Calculated properties

Formula, Symmetry, Functional, Remark, Maximum zone-center phonon frequency (no LO-TO splitting) [cm⁻¹]
γ-TiAl, #123, EAM (force field), without LO-TO splitting, 288